hexagonal titanium monoaluminide (TiAl) in No. 187 (biaxial ε$_{∥}$ = -2%, (0001) plane) was studied in EAM (force field), where its E(ε) − E(0) equals 7.426 meV per atom and its ⟨σ$_{∥}$⟩ (tension positive) equals -3.647 GPa. hexagonal tungsten(IV) sulfide (WS$_{2}$) in No. 194 (under uniaxial strain of +2% in the [11$\bar{2}$0] direction, other dimensions fixed) was studied in PET-OMAD-S+D3(BJ) (machine-learned potential), where its E(ε) − E(0) equals 5.157 meV per atom and its applied uniaxial stress (σ > 0 for tension) equals 4.964 GPa. Within PET-OMAD-S (machine-learned potential), GaAlPAs in R3m (+1% biaxial strain in the (11-20) plane) is found to have an E(ε) − E(0) of 2.062 meV per atom and a ⟨σ$_{∥}$⟩ (tension positive) of 1.495 GPa. Within GFN1-xTB (tight binding), trigonal CV$_{2}$ in No. 164 (biaxial ε$_{∥}$ = +1.5%, (0001) plane) is found to have an E(ε) − E(0) of 4.819 meV per atom and a ⟨σ$_{∥}$⟩ (tension positive) of 3.901 GPa. hexagonal TiSiC$_{2}$ in No. 186 (biaxial ε$_{∥}$ = -1%, (0001) plane) was studied in DFT (PBE), where its E(ε) − E(0) equals 2.551 meV per atom and its ⟨σ$_{∥}$⟩ (tension positive) equals -3.491 GPa. cubic dicobalt silicate (Co$_{2}$SiO$_{4}$) in No. 227 (+1% uniaxial strain parallel to [001]) was studied in rigid-ion Morse (force field), where its E(ε) − E(0) equals 0.587 meV per atom and its applied uniaxial stress (σ > 0 for tension) equals 1.919 GPa. Within rigid-ion Morse (force field), tetragonal perovskite barium metatitanate (+1% uniaxial strain parallel to [001]) (remark: doubtful) is found to have an E(ε) − E(0) of 0.512 meV per atom and an applied uniaxial stress (σ > 0 for tension) of 1.268 GPa. Within PET-OMAD-S (machine-learned potential), Ru4Cu3Al3 in C2/m (-1.5% biaxial strain in the (001) plane) is found to have an E(ε) − E(0) of 2.473 meV per atom and a ⟨σ$_{∥}$⟩ (tension positive) of -2.046 GPa.